compound, system, theory, result
gaseous Mg(O2CH), name: (formato)magnesium, ωB97M-V//ωB97X-D3(BJ), Mg(3s) character of the hole left by vertical ionisation 76 %; O(2p) character of the hole left by vertical ionisation 8 %; share of the vertical-ionization hole orbital not accounted for by the isolated atoms' occupied shells 12 %; hole-orbital RMS radius (vertical ionisation) 1.9 angstrom
gaseous Mg(EtCp), name: (ethylcyclopentadienyl)magnesium, ωB97M-V//ωB97X-D3(BJ), Mg(3s) character of the hole left by vertical ionisation 88 %; share of the vertical-ionization hole orbital not accounted for by the isolated atoms' occupied shells 7 %; hole-orbital RMS radius (vertical ionisation) 1.9 angstrom